DFT results

When Mg5O6Zn (space group No. 155) is calculated with r²SCAN, the volume per atom is 11.0 Å3/atom.
When Mg2O4Si (space group No. 164) (+1.5% biaxial strain in (0001), no Poisson relaxation) is calculated with LAK, the calculated minimum direct band gap is 5.564 eV. In the lab, unstrained Mg2O4Si (forsterite, Pnma) shows a band gap of 8.4 eV (single crystal).
When AsTi2 (space group No. 129) is calculated with GGA-PBEsol, the electronic DOS in a window of about ±0.2 eV centered on the Fermi energy is 0.708 states/eV per atom.
When CdMn4Nb (space group No. 216) is calculated with MS-B86bl, the electronic DOS in a window of about ±0.2 eV centered on the Fermi energy is 0.840 states/eV per atom, the DOS spin polarization near E_F is 39.82 % and the largest on-site spin moment is 1.024 μB.
We ran SevenNet-0 (machine-learned potential) on Al4As2BSb3 (space group No. 160) and found that its Voigt–Reuss–Hill shear modulus is 16.49 GPa, its Young's modulus (Voigt–Reuss–Hill average) is 45.13 GPa, its elastic constant C11 is 74.75 GPa, its elastic constant C12 is 44.66 GPa, its elastic constant C13 is 42.82 GPa and its elastic constant C33 is 111.4 GPa.
We ran r2SCAN+D3(BJ) on GeSc2Se4 (space group No. 166) and found that its cell parameter a is 3.699 angstrom, its unit cell dimension c is 45.20 angstrom, its crystallographic density D_x is 4.450 g/cm³ and its average distance from each atom to its closest neighbor is 2.566 angstrom.
We ran r²SCAN on ZnHfN2 (space group P3m1) (at 10 GPa) and found that its volume per atom is 11.5 Å3/atom.
We ran r²SCAN on IrPt2V3 (space group No. 12) and found that its lowest zone-centre optic mode frequency (negative when imaginary) is 86.00 cm-1.
When CdPb4Se6Sn (space group No. 164) is calculated with PET-MAD-S 1.6 (machine-learned potential), the lowest zone-centre optic mode frequency (negative when imaginary) is 26.60 cm-1.
When Au2GeHgTe4 (space group No. 121) is calculated with r²SCAN, the lowest zone-centre optic mode frequency (negative when imaginary) is 10.04 cm-1.
We ran r2SCAN+D3(BJ)-ATM on anti-CdI2-type Ti2O (space group P-3m1) and found that its electronic DOS in a window of about ±0.2 eV centered on the Fermi energy is 0.320 states/eV per atom and its mean carrier speed at the Fermi energy is 4.265 10⁵ m/s.
When Al2Ta3Zr (space group No. 42) is calculated with PET-OMat-S (machine-learned potential) (remark: without LO-TO splitting), the highest Γ-point phonon frequency is 426 cm-1.